Simulation summary

| Compound | Space group | System | Theory | Remark | Result |
|---|---|---|---|---|---|
| Cu | Fm-3m | kink in the B step (close-packed, with a triangular microfacet) on the (111) surface, non-reconstructed (13 15 7) vicinal model, 8.8 Å between kinks, 7.3 Å terraces, Cu site with CN = 8 for r_cut = 3.03 Å | DFT (PBEsol) | - | outward displacement from the bulk site (normal to the vicinal surface) -0.08 Å; mean change in its bond lengths from the bulk -1.1 %; centre of its occupied d states (relative to the Fermi level) -2.51 eV |
| Sr-site-substituted SrTiO3 in the perovskite structure (1 Zn per 4 f.u.) | - | stress-free, space group Pm, pseudocubic axes a ≤ b ≤ c | DFT (PBEsol) | not checked against measurements; omits the quantum motion that keeps real SrTiO3 non-polar; includes local shifts around the defects | mean polar displacement of Ti along a 0.066 Å; mean polar displacement of Ti along b 0.000 Å; mean polar displacement of Ti along c 0.214 Å |
| Al2SiO5-on-GaN heterostructure with (0001) substrate orientation | - | Al atom (bonded to 4 O at 1.68 to 1.81 Å; 4.1 Å into the amorphous Al2SiO5 from the interface at the N face (000-1) of GaN) in a stack | HSE06 ΔSCF | atoms' shifts narrowly missed their lab check; one small model of the interface; the frozen core made Al's shifts 12% off in test molecules | core-level Al 2p binding-energy shift (relative to the mean line inside the amorphous Al2SiO5) -0.45 eV |
| *NH3 + *F → *NH2 + *HF on Mo(321) | - | - | rev-vdW-DF2 | this method missed its lab check | activation barrier from the separately adsorbed reactants 1.16 eV |